Simulation summary

- Be-doped 4H-SiC (P6₃mc, 1.3×10²¹ cm⁻³, 2.78% of C sites substituted), neutral dopants periodically arranged on quasi-cubic sites (4 Si neighbors, symmetry 3m), undoped lattice constants from r2SCAN, SOC omitted: TASK on r²SCAN geometries (remark: not checked against measurements; another form is close in energy, and other methods may prefer it) energy shift of the lowest minority-spin split CBM level relative to the undoped host 0.112 eV, minority-spin CB edge spectral weight in the lowest split component 72 %, ΔE on doping, 2nd-lowest split CBM level (minority spin) 0.339 eV, spectral weight of the second-lowest minority-spin level derived from the conduction-band edge 22 %
- amorphous InGaZnO_x (In/Ga/Zn molar ratio 3/2/1), O atom (bonded to 2 In and 1 Ga; 3.75 Å from the defect) at an O vacancy (charge +2; the missing O was bonded to 3 In; nearest metals In at 2.0 Å, In at 2.3 Å, In at 2.4 Å, Ga at 3.1 Å and Ga at 3.4 Å): HSE06 on r²SCAN geometries (remark: such values missed their lab check; a learned potential made the glass) C_Q (e²qQ/h) of ¹⁷O 5.43 MHz
- zinc-blende GaAs (F-43m), B on Ga's site next to Sn on Ga's site, charge +1, Cs symmetry: DFT (r2SCAN) mean B–As distance over 4 neighbors of the defect B atom in a 64-site cell with one k-point 2.172 Å, net integrated spin magnetization 0 μ_B
- ZnO (space group P63mc) doped with 2.6×10²¹ cm⁻³ P (6.25% of the Zn sublattice), neutral-dopant supercell, cell held at the pristine r2SCAN lattice, mirror-only site symmetry, spin-orbit coupling omitted: LAK on r²SCAN geometries (remark: the same calculation in HSE06 missed its lab check) m*_opt (electrons) 0.664 m₀, unscreened plasma energy ħω_p 2.34 eV